DFT results

sapphire (Al2O3), Ga_Al defect, charge +1, spin 1/2, about C1 symmetry, nucleus: Al with 6 O at 1.82 to 2.00 Å, 1.85 Å from the atom with the most spin / hybrid DFT (HSE06) (remark: the isotropic part lacks core polarization) / isotropic ²⁷Al hyperfine coupling a -26.7 MHz / axial ²⁷Al hyperfine coupling b (A∥ = a + 2b) 0.82 MHz
wurtzite AlN [P63mc], P on Al's site, charge -1, spin 1/2, about Cs symmetry, nucleus: Al with 4 N at 1.82 to 1.91 Å, 3.5 Å from the atom with the most spin, mean of 2 alike / PBEsol on HSE06 geometries (remark: this charge is never the stable one; the isotropic part lacks core polarization) / isotropic ²⁷Al hyperfine coupling a -5.95 MHz / axial ²⁷Al hyperfine coupling b (A∥ = a + 2b) -0.48 MHz